Computed values

GGA-PBEsol predicts that ruthenium dioxide (RuO2) [#136] has a near-Fermi-level density of states (DOS, window half-width ≈ 0.2 eV) of 0.573 states/eV per atom, a modulus of rigidity (Hill average) of 97.15 GPa, a VRH-averaged elastic modulus E of 261.7 GPa, a C11 of 314.2 GPa, a C12 of 270.8 GPa and a C13 of 217.3 GPa.
GGA-PBE gives hcp magnesium [#194] (biaxially strained by +1.5% in the (10-10) plane) a near-Fermi-level density of states (DOS, window half-width ≈ 0.2 eV) of 0.420 states/eV per atom, a direction-averaged Drude plasma frequency of 7.932 eV, a mean ρ0 × λ over crystal directions of 9.317 10⁻¹⁶ Ω m² and an average in-plane stress (tensile positive) of 0.551 GPa.
GGA-PBE predicts that Al1 Cu1 Ti2 [#123] has a near-Fermi-level density of states (DOS, window half-width ≈ 0.2 eV) of 0.904 states/eV per atom.
GGA-PBEsol gives ε-TiH2 [I4/mmm] a near-Fermi-level density of states (DOS, window half-width ≈ 0.2 eV) of 0.377 states/eV per atom and a mean Fermi speed of 2.466 10⁵ m/s.
GGA-PBE gives Mo1 N1 Ti1 [#160] (lattice fixed to that of TiMoC) a near-Fermi-level density of states (DOS, window half-width ≈ 0.2 eV) of 0.558 states/eV per atom and a mean Fermi speed of 3.504 10⁵ m/s.
LDA predicts that BaRh2 [Fd-3m] (on the lattice of SrRh2) has a near-Fermi-level density of states (DOS, window half-width ≈ 0.2 eV) of 1.231 states/eV per atom.
LAK predicts that fluorite-type PtSn2 [#225] has a near-Fermi-level density of states (DOS, window half-width ≈ 0.2 eV) of 0.291 states/eV per atom and a mean Fermi speed of 9.733 10⁵ m/s.
GGA-PBE predicts that InCu2Sn [P-6m2] (on the lattice of AgCu2Sn) has a near-Fermi-level density of states (DOS, window half-width ≈ 0.2 eV) of 0.368 states/eV per atom and a mean Fermi speed of 10.53 10⁵ m/s.